According to DFT (r2SCAN), N on O's site in amorphous In-Ga oxide (In:Ga = 3:1) (charge +1, as N bonded to an O, with O bonded to In at 2.12 Å, In at 2.21 Å, In at 2.32 Å, and N bonded to In at 2.19 Å, In at 2.19 Å, In at 2.32 Å) (remark: a learned potential made the glass) has a O-N bond length of 1.592 Å, a highest harmonic wavenumber of the defect's atoms, with the host held of 694 cm-1, a Bader charge of that O of -0.92 e and a Bader charge of that N of -0.91 e.
According to HSE06 on r2SCAN+rVV10 geometries, polar orthorhombic (Pca21) ZrO2 with Cr on 12.5% of the cation sites and compensating vacancies on 3.12% of the O sites (stress-free, one quasi-random Zr28Cr4O62 cell) (remark: not checked against measurements) has a theoretical band gap (counting any defect levels) of 3.84 eV.